First-principles data

[DFT-r2SCAN] ordered Sn₀.₁Si₀.₃Ge₀.₆ (space group Cm), sheared by +3.38% between the [010] and [100] axes: calculated E_gap = 0.41 eV
[DFT-PBEsol] YRu2Ga2C (space group P4/mmm): V/N = 15.0 Å^3/atom
[DFT-PBEsol] ZnMgNa₂SbAs (space group Pmm2) (remark: doubtful: the cell and its end members may not have kept one structure): enthalpy of mixing ΔH_mix from the P4̄m2 end members Na₂MgZnAs₂ and Na₂MgZnSb₂ = 11.73 meV per atom
[DFT-PBEsol] AuKO₂ (space group Cmcm), under biaxial strain of -0.75% in the (001) plane: lowest optical-branch frequency at the BZ center (negative for an imaginary mode) = 84.46 1/cm, one-third of the trace of the high-frequency dielectric tensor = 3.604, directionally averaged long-wavelength refractive index = 1.898